## Ba4Zr3SnP4Cl4, two-dimensional crystal
GGA-PBE results
remark: doubtful: it includes the strain energy of another functional's geometry
energy of mixing from BaSnPCl and BaZrPCl as such sheets: 29.71 meV/atom